InGa<sub>6</sub>P<sub>3</sub>NSb<sub>3</sub> in Cm was studied in DFT-r2SCAN (remark: doubtful: the cell and its end members may not have kept one structure), where its mixing energy relative to InGa<sub>6</sub>P<sub>4</sub>Sb<sub>3</sub> and InGa<sub>6</sub>N<sub>4</sub>Sb<sub>3</sub> in the Cm structure equals 35.92 meV/atom.
The (100) facet of intermetallic MoRu<sub>4</sub>Al<sub>3</sub> in I4/mmm (film 10.6 angstroms in thickness) was studied in HISS, where its mean density of states in a window of roughly ±0.2 eV centred on E<sub>F</sub> equals 0.316 states/eV per atom.
Within r2SCAN+D3(BJ), As substituting for S (site 3 of 3) in TiPtS3Te in P3m1 (16.7% As) is found to have a mean density of states in a window of roughly ±0.4 eV centred on E<sub>F</sub> of 0.457 states/eV per atom.
A neutral native In interstitial (In<sub>i</sub>) in InAlI<sub>4</sub> (indium aluminum iodide) in P2<sub>1</sub>/m (pure-element reservoirs, 24-atom supercell) was studied in rVV10 (remark: doubtful), where its defect formation energy equals 1.10 eV.
Within DFT-PBEsol, Nb<sub>2</sub>Mn<sub>3</sub>Si (niobium manganese silicide) in P6<sub>3</sub>/mmc is found to have a longitudinal wave speed c<sub>L</sub> in a polycrystal of 6.867 km/s, a polycrystalline transverse sound velocity of 3.614 km/s and a θ<sub>D</sub> from the mean sound velocity of 511.9 K.
Within MN12-SX, ZrS<sub>3</sub> (zirconium sulfide) in P2<sub>1</sub>/m is found to have a calculated band gap of 2.15 eV. In experiments on it, the optical gap is 2.08 eV (ZrSe3 type, single crystal, indirect exciton gap, E perpendicular to b, optical absorption).
The (001) facet of Gd<sub>2</sub>SCl<sub>4</sub> in C2/c (film 6.8 angstroms in thickness) was studied in DFT-HSE06, where its calculated band gap equals 3.97 eV.
Within DFT-PBEsol, the (010) facet of MnBSi in P2<sub>1</sub>/m (film 4.3 angstroms in thickness) is found to have a magnetic moment per atom of 0.44 μB per atom.
Lu substituting for Ti in 1T-TiS2 in P-3m1 (1 in 9) was studied in r2SCAN+rVV10, where its ΔE<sub>sub</sub> equals -0.14 eV.
SbAsP6 in Pm was studied in r2SCAN+D3(BJ), where its mean density of states in a window of roughly ±0.4 eV centred on E<sub>F</sub> equals 0.185 states/eV per atom.
Within DFT-PBEsol, Cu substituting for Zn in Ta2FeIr2NiZn2 in P-4m2 (1 in 8) is found to have a mean density of states in a window of roughly ±0.4 eV centred on E<sub>F</sub> of 0.495 states/eV per atom.
Within DFT (LDA), the (001) facet of InGa<sub>2</sub>AlO<sub>6</sub> (indium gallium aluminum oxide) in C2/c (film 7.8 angstroms in thickness) is found to have a VBM depth below vacuum of 6.66 eV.
Within r2SCAN+SOC, Au substituting for Zn (next to 9 Ni and 3 Zn) in Ni3Zn4 in P63/m (1 in 16) is found to have a mean density of states in a window of roughly ±0.4 eV centred on E<sub>F</sub> of 0.581 states/eV per atom.
Within r2SCAN+SOC, the (110) facet of intermetallic Pt<sub>3</sub>Pd<sub>2</sub> in I4/mmm (film 5.8 angstroms in thickness) is found to have a calculated band gap of 0.00 eV.
Within DFT-PBEsol, the (110) facet of intermetallic MgTaRu<sub>2</sub> in Fm-3m (film 8.8 angstroms in thickness) is found to have a mean density of states in a window of roughly ±0.2 eV centred on E<sub>F</sub> of 0.860 states/eV per atom.
Within DFT-r2SCAN, the (100) facet of Sb<sub>5</sub>Se<sub>5</sub>S<sub>2</sub> in C2/m (film 13.1 angstroms in thickness) is found to have a mean density of states in a window of roughly ±0.2 eV centred on E<sub>F</sub> of 0.195 states/eV per atom.